Simulation summary

Within r2SCAN, Gd3Al5O12 [Ia-3d] (remark: the magnetic order is undecided) is found to have a net spin moment of 0.00 μB per atom. Cd₃AsCl₃ [Pm, monoclinic] was studied in r2SCAN+rVV10, where its net spin moment equals 0.00 μB per atom. Within r2SCAN+rVV10, Cu₃Sn₄I [C2/m, monoclinic] is found to have a net spin moment of 0.00 μB per atom. Within r2SCAN, chalcopyrite copper aluminum sulfide is found to have a net spin moment of 0.00 μB per atom. Within HSE06, InAlTe2 [I4/mcm] is found to have a net spin moment of 0.00 μB per atom. Within HSE06, NaAgGeF₆ [P2₁/c, monoclinic] is found to have a net spin moment of 0.00 μB per atom. Within r2SCAN+rVV10, Ca₄P₂O [I4̄2d, tetragonal] is found to have a net spin moment of 0.00 μB per atom. Within r2SCAN+rVV10, Li7BiS2 [C2/m] is found to have a net spin moment of 0.00 μB per atom. ScTe₄ [P4/mcc, tetragonal] was studied in r2SCAN+rVV10, where its net spin moment equals 0.00 μB per atom. Ba6Ir5Te16 [C2/m] was studied in r2SCAN, where its net spin moment equals 0.00 μB per atom. titanium diboride (TiB₂) [P3̄m1, trigonal] was studied in r2SCAN, where its net spin moment equals 0.00 μB per atom. Sr₁₂RuGe₃H₆O₄ [Im3̄, cubic] was studied in r2SCAN, where its net spin moment equals 0.00 μB per atom. CuNi2GeTe8 [P-3m1] was studied in r2SCAN+rVV10, where its net spin moment equals 0.00 μB per atom. Within PBE0, tapiolite-(Mn) (manganese tantalate) is found to have a net spin moment of 0.00 μB per atom. Rb₅NaAl₃O₃(BO₃)₃ [P6̄, hexagonal] was studied in r2SCAN, where its net spin moment equals 0.00 μB per atom. Within r2SCAN+U, Ba₄Mn₃Th(PO₄)₈ [C2/m, monoclinic] (remark: the magnetic order is undecided) is found to have a net spin moment of 0.06 μB per atom.